DFT results

[rev-vdW-DF2] the reaction BBr* → B* + Br* on Mo(110): r(B···Br) of the scissile bond in the transition structure = 2.24 angstrom, transition-state imaginary-mode wavenumber with immobile slab atoms, sign dropped = 71 1/cm, net Bader charge of the adsorbate at the transition state = -0.89 e, change in forward activation energy on including zero-point energy = -0.01 eV